an N vacancy with added O near the interface of Si3N4 on Si(001) (0.1 Å into the Si from interface 1) was studied in HISS (remark: one site in one model; one charge is only metastable; the same calculation in HSE06 missed its lab check), where its transition level above valence band of Si (0/-1) equals 1.58 eV.
Within PBEsol, the tetragonal (P42/nmc) phase of HfO2 with cation-site Al on 6.25% of cation sites and anion-site F on 3.12% of anion sites (fully relaxed, single Hf30Al2O62F2 SQS) (remark: not checked against measurements) is found to have a calculated band gap (counting any defect levels) of 4.42 eV.
Hf(NH3)Cl2* → HfCl2* + NH3* on Hf/N-terminated HfN(100) was studied in optB88-vdW//rev-vdW-DF2 (remark: this method puts whole depositions too far uphill; the program warned about an electronic state), where its reaction energy (each species adsorbed separately) equals -0.03 eV.
(Sc_Al, O_N) defect pair at the 180° domain wall parallel to (21-30) in hexagonal wurtzite AlN (an IDB* broken by a kink at every 2.5 cells, which steps forward by shifting these kinks along, carrying one defect of charge +1 on every 123 Å² of wall, placed at (0.333, 0.667, 0) and (-0.333, 0.333, 0) in the cell of the non-polar parent) was studied in LDA on r²SCAN+rVV10 geometries (remark: not checked against measurements; uncorrected for its images' field, which can attract the wall), where its binding energy to the wall (positive if they attract) equals 0.227 eV and its size of its energy difference between the two domains equals 0.000 eV.
The reaction C8H11O2Si* + H2 → C8H12O2Si + H* at a full inhibitor layer of trimethoxy(phenyl)silane (bound by SiPh(OMe)3 + H* → SiC8H11O2* + CH4O; 2.1 per nm²) on amorphous SiO2 with 4.1 OH per nm² (1.45 nm² cell) was studied in optB88-vdW//r²SCAN+rVV10 (remark: r2SCAN+rVV10 missed its lab check on layers' densities and losses; one patch of a glass that a learned potential made; the slab has a lower form), where its activation barrier (from the adsorbed state) equals 2.65 eV, its transition-state energy (relative to the separated reactants) equals 2.59 eV, its reaction energy (from the separated reactants to the adsorbed products) equals 1.15 eV, its reaction energy (from the separated reactants to the separated products) equals 2.15 eV and its desorption energy of the gaseous product equals 1.01 eV.
Mo at an Ta site in a-Ta4N5 (mean value over the sites sampled) was studied in r2SCAN (remark: not checked against measurements; a learned potential made the glass; sites were chosen for an easy hop of the host's atom), where its binding energy to a neighbouring Ta vacancy (positive if they attract) equals -0.37 eV.
An O atom (bonded to 4 In; 2.86 Å from the defect) at interstitial H (charge -1; as a hydroxyl; nearest metals In at 2.5 Å, Ga at 2.5 Å, In at 2.6 Å, In at 2.6 Å and In at 2.9 Å) in In-Ga-O in the amorphous phase (In:Ga at. ratio 2:1) was studied in LAK on r²SCAN geometries (remark: such values missed their lab check; a learned potential made the glass; it may ionize in a larger cell; metals trap two of the electrons, and in HSE06 such forms are almost never as stable as charge +1; includes a lasting rearrangement of the glass), where its quadrupole coupling C_Q of ¹⁷O equals -2.60 MHz.
HfF4 adsorbed on the clean Mo(110) surface (molecularly adsorbed at 0.89 per nm²) was studied in r²SCAN+rVV10, where its net Bader charge on the adsorbate equals -0.66 e and its work function change on adsorption equals 0.24 eV.